| Formula | Symmetry | Method | Remark | Enthalpy of formation [eV atom⁻¹] |
|---|---|---|---|---|
| TiMo5Ir2 | P-4m2 | rVV10 | doubtful: it includes the strain energy of another functional's geometry | -0.20 |